Simulation summary

According to HSE06 hybrid DFT, Ag4(SO4)Te (space group P2_13) has a calculated smallest valence-to-conduction band separation at the same k-point of 1.75 eV, a calculated band gap including spin-orbit coupling of 1.55 eV, a density of 6.21 g/cm3 and an E_hull (compound itself excluded from the hull) of -20 meV/atom.
At the HSE06 hybrid DFT level, EuTiO3 (space group Pm-3m) shows a calculated smallest valence-to-conduction band separation at the same k-point of 0.62 eV.
According to HSE06 hybrid DFT, yttrium indium selenide (Y3InSe5) (space group P2_1/m) has a calculated smallest valence-to-conduction band separation at the same k-point of 1.56 eV.
At the HSE06 hybrid DFT level, indium gallium selenide (InGa3Se5) (space group I2_12_12_1) shows a calculated smallest valence-to-conduction band separation at the same k-point of 0.72 eV and a calculated band gap including spin-orbit coupling of 0.65 eV.